formula; space group; functional; result
lanthanum aluminum nitride La2AlN3; C2/c; DFT-r2SCAN; "nitrogen 2p occupation number per atom 4.2; DOS-weighted average of E − E_VBM over occupied N 2p states -1.54 eV"
K3Pr(PO4)2; P21/m; DFT-r2SCAN; "potassium 3p occupation number per atom 6.0; DOS-weighted average of E − E_VBM over occupied K 3p states -11.50 eV; praseodymium 5d occupation number per atom 1.2; DOS-weighted average of E − E_VBM over occupied Pr 5d states -3.35 eV; phosphorus 3p occupation number per atom 1.1; DOS-weighted average of E − E_VBM over occupied P 3p states -4.75 eV"
rubidium silver iodide Rb4AgI5; I4; r2SCAN+rVV10; "rubidium 4p occupation number per atom 6.0; DOS-weighted average of E − E_VBM over occupied Rb 4p states -9.96 eV; silver 4d occupation number per atom 10; DOS-weighted average of E − E_VBM over occupied Ag 4d states -2.08 eV; iodine 5p occupation number per atom 5.7; DOS-weighted average of E − E_VBM over occupied I 5p states -1.08 eV"
intermetallic Ba8Pt5; Amm2; DFT-r2SCAN; "barium 5p occupation number per atom 6.0; centroid of the occupied Ba 5p PDOS (E_F = 0) -14.10 eV; platinum 5d occupation number per atom 9.5; centroid of the occupied Pt 5d PDOS (E_F = 0) -2.75 eV"
intermetallic Zr3Co2Au3; P-62m; DFT-r2SCAN; "zirconium 4d occupation number per atom 3.2; centroid of the occupied Zr 4d PDOS (E_F = 0) -2.51 eV; cobalt 3d occupation number per atom 7.9; centroid of the occupied Co 3d PDOS (E_F = 0) -1.86 eV; gold 5d occupation number per atom 9.6; centroid of the occupied Au 5d PDOS (E_F = 0) -5.17 eV"
Rb2GeCl4F2; C2/m; r2SCAN+rVV10; "chlorine 3p occupation number per atom 5.5; DOS-weighted average of E − E_VBM over occupied Cl 3p states -1.43 eV; fluorine 2p occupation number per atom 5.6; DOS-weighted average of E − E_VBM over occupied F 2p states -3.30 eV"
strontium cadmium technetium oxide SrCdTc2O8; I-4; DFT-r2SCAN; "cadmium 4d occupation number per atom 9.9; DOS-weighted average of E − E_VBM over occupied Cd 4d states -8.74 eV; technetium 4d occupation number per atom 4.4; DOS-weighted average of E − E_VBM over occupied Tc 4d states -6.38 eV; oxygen 2p occupation number per atom 4.8; DOS-weighted average of E − E_VBM over occupied O 2p states -4.76 eV"
Cu3SbF12; Im-3m; DFT-r2SCAN; "fluorine 2p occupation number per atom 5.6; centroid of the occupied F 2p PDOS (E_F = 0) -4.09 eV"
Ti8V2Ir; C2/m; DFT-r2SCAN; "titanium 3d occupation number per atom 3.0; centroid of the occupied Ti 3d PDOS (E_F = 0) -1.39 eV; vanadium 3d occupation number per atom 3.9; centroid of the occupied V 3d PDOS (E_F = 0) -1.39 eV; iridium 5d occupation number per atom 8.0; centroid of the occupied Ir 5d PDOS (E_F = 0) -3.58 eV"
intermetallic Mg6InGa5; Immm; DFT-r2SCAN; "indium 5s occupation number per atom 1.4; centroid of the occupied In 5s PDOS (E_F = 0) -5.60 eV; indium 5p occupation number per atom 2.7; centroid of the occupied In 5p PDOS (E_F = 0) -3.30 eV; gallium 4s occupation number per atom 1.5; centroid of the occupied Ga 4s PDOS (E_F = 0) -5.99 eV"
barium scandium iridium oxide Ba2ScIrO6; Fm-3m; DFT-r2SCAN; "barium 5p occupation number per atom 5.9; centroid of the occupied Ba 5p PDOS (E_F = 0) -11.71 eV; scandium 3d occupation number per atom 1.3; centroid of the occupied Sc 3d PDOS (E_F = 0) -3.95 eV; iridium 5d occupation number per atom 6.4; centroid of the occupied Ir 5d PDOS (E_F = 0) -4.66 eV"
hafnium iron aluminum silicide Hf3FeAl3Si2; P-62m; DFT-r2SCAN; "silicon 3p occupation number per atom 3.0; centroid of the occupied Si 3p PDOS (E_F = 0) -4.07 eV"
La3PtAu3; C2/m; DFT-r2SCAN; "gold 5d occupation number per atom 9.6; centroid of the occupied Au 5d PDOS (E_F = 0) -4.95 eV"
strontium silver germanide Sr3Ag2Ge4; C2/m; DFT-r2SCAN; "silver 4d occupation number per atom 9.8; centroid of the occupied Ag 4d PDOS (E_F = 0) -5.22 eV; germanium 4s occupation number per atom 1.6; centroid of the occupied Ge 4s PDOS (E_F = 0) -8.47 eV; germanium 4p occupation number per atom 3.5; centroid of the occupied Ge 4p PDOS (E_F = 0) -2.34 eV"
iridium palladium silicide IrPdSi2; Pmc21; DFT-r2SCAN; "iridium 5d occupation number per atom 8.1; centroid of the occupied Ir 5d PDOS (E_F = 0) -3.85 eV; palladium 4d occupation number per atom 9.2; centroid of the occupied Pd 4d PDOS (E_F = 0) -4.47 eV; silicon 3p occupation number per atom 2.7; centroid of the occupied Si 3p PDOS (E_F = 0) -4.59 eV"
YSc2Ru; P4/mmm; DFT-r2SCAN; "yttrium 4d occupation number per atom 2.3; centroid of the occupied Y 4d PDOS (E_F = 0) -0.98 eV; scandium 3d occupation number per atom 1.7; centroid of the occupied Sc 3d PDOS (E_F = 0) -1.75 eV; ruthenium 4d occupation number per atom 7.5; centroid of the occupied Ru 4d PDOS (E_F = 0) -2.22 eV"